DFT results

[DFT (r2SCAN)] TmCuB5O10 in Ibam, orthorhombic: root-mean-square displacement of thulium atoms along a at 298 K = 0.080 Å, root mean square displacement (RMSD) of Tm along the crystallographic b axis at 298 K = 0.067 Å, Tm c-axis RMS displacement at 298 K = 0.053 Å, root-mean-square displacement of copper atoms along a at 298 K = 0.099 Å, root mean square displacement (RMSD) of Cu along the crystallographic b axis at 298 K = 0.064 Å, Cu c-axis RMS displacement at 298 K = 0.061 Å
[DFT (r2SCAN)] aluminium orthovanadate in P-1, triclinic: root-mean-square displacement of aluminum atoms along a at 298 K = 0.067 Å, root mean square displacement (RMSD) of Al along the crystallographic b axis at 298 K = 0.066 Å, Al c-axis RMS displacement at 298 K = 0.069 Å, root-mean-square displacement of vanadium atoms along a at 298 K = 0.059 Å, root mean square displacement (RMSD) of V along the crystallographic b axis at 298 K = 0.063 Å, V c-axis RMS displacement at 298 K = 0.063 Å
[r2SCAN+rVV10] CuCrP2Se6 in C2 (remark: At 298 K the displacement of Cu is too large for harmonic theory to hold): root-mean-square displacement of phosphorus atoms along a at 298 K = 0.089 Å, root mean square displacement (RMSD) of P along the crystallographic b axis at 298 K = 0.093 Å, P c-axis RMS displacement at 298 K = 0.120 Å, root-mean-square displacement of selenium atoms along a at 298 K = 0.107 Å, root mean square displacement (RMSD) of Se along the crystallographic b axis at 298 K = 0.107 Å, Se c-axis RMS displacement at 298 K = 0.133 Å
[DFT (r2SCAN)] LaNi2P2 in I4/mmm: La c-axis RMS displacement at 298 K = 0.082 Å, 298 K rms displacement ⟨u_⊥c²⟩^(1/2) of lanthanum atoms = 0.074 Å, Ni c-axis RMS displacement at 298 K = 0.102 Å, 298 K rms displacement ⟨u_⊥c²⟩^(1/2) of nickel atoms = 0.092 Å, P c-axis RMS displacement at 298 K = 0.097 Å, 298 K rms displacement ⟨u_⊥c²⟩^(1/2) of phosphorus atoms = 0.083 Å
[DFT (r2SCAN)] calcium scandium oxide in Pnma, orthorhombic: root-mean-square displacement of oxygen atoms along a at 298 K = 0.076 Å, root mean square displacement (RMSD) of O along the crystallographic b axis at 298 K = 0.069 Å, O c-axis RMS displacement at 298 K = 0.073 Å
[DFT (r2SCAN)] BiMg2ScO6 in R3: Bi c-axis RMS displacement at 298 K = 0.056 Å, 298 K rms displacement ⟨u_⊥c²⟩^(1/2) of bismuth atoms = 0.054 Å, Mg c-axis RMS displacement at 298 K = 0.076 Å, 298 K rms displacement ⟨u_⊥c²⟩^(1/2) of magnesium atoms = 0.070 Å, Sc c-axis RMS displacement at 298 K = 0.065 Å, 298 K rms displacement ⟨u_⊥c²⟩^(1/2) of scandium atoms = 0.063 Å
[DFT (r2SCAN)] Li2PdF6 in P42/mnm: Li c-axis RMS displacement at 298 K = 0.110 Å, 298 K rms displacement ⟨u_⊥c²⟩^(1/2) of lithium atoms = 0.131 Å, Pd c-axis RMS displacement at 298 K = 0.074 Å, 298 K rms displacement ⟨u_⊥c²⟩^(1/2) of palladium atoms = 0.080 Å, F c-axis RMS displacement at 298 K = 0.099 Å, 298 K rms displacement ⟨u_⊥c²⟩^(1/2) of fluorine atoms = 0.118 Å
[DFT (r2SCAN)] BaLa2PtO5 in P4/mbm, tetragonal: O c-axis RMS displacement at 298 K = 0.095 Å, 298 K rms displacement ⟨u_⊥c²⟩^(1/2) of oxygen atoms = 0.102 Å
[DFT (r2SCAN)] witherite (BaCO3) in Pnma: root-mean-square displacement of oxygen atoms along a at 298 K = 0.142 Å, root mean square displacement (RMSD) of O along the crystallographic b axis at 298 K = 0.104 Å, O c-axis RMS displacement at 298 K = 0.110 Å
[DFT (r2SCAN)] Sr3CaO4 in Cmmm: root-mean-square displacement of oxygen atoms along a at 298 K = 0.086 Å, root mean square displacement (RMSD) of O along the crystallographic b axis at 298 K = 0.087 Å, O c-axis RMS displacement at 298 K = 0.087 Å
[r2SCAN+U] MnInCr2O6 in P1: root-mean-square displacement of chromium atoms along a at 298 K = 0.054 Å, root mean square displacement (RMSD) of Cr along the crystallographic b axis at 298 K = 0.055 Å, Cr c-axis RMS displacement at 298 K = 0.056 Å, root-mean-square displacement of oxygen atoms along a at 298 K = 0.068 Å, root mean square displacement (RMSD) of O along the crystallographic b axis at 298 K = 0.067 Å, O c-axis RMS displacement at 298 K = 0.070 Å
[r2SCAN+rVV10] RbAu3S2 in P-3m1, trigonal: Rb c-axis RMS displacement at 298 K = 0.193 Å, 298 K rms displacement ⟨u_⊥c²⟩^(1/2) of rubidium atoms = 0.201 Å, Au c-axis RMS displacement at 298 K = 0.168 Å, 298 K rms displacement ⟨u_⊥c²⟩^(1/2) of gold atoms = 0.170 Å, S c-axis RMS displacement at 298 K = 0.159 Å, 298 K rms displacement ⟨u_⊥c²⟩^(1/2) of sulfur atoms = 0.180 Å